r²SCAN run on Ti3ZrBi2P2 (space group P-6m2, hexagonal), at 10 GPa finished: dilatation ΔV/V = -7.374 %
PET-OMAD-S (machine-learned potential) run on In5Al3As5Sb3 (space group R3m, rhombohedral) finished: V/N = 28.4 A^3/atom
HSE06+BSE run on Sr4SiGeO8 (space group Cmmm, orthorhombic) finished: refractive index n at 589 nm with electron-hole interaction = 2.004
MS-B86bl run on Sc2TiZnN (space group P4/mmm, tetragonal), -1.5% strain applied along the [001] axis finished: V/N = 15.9 A^3/atom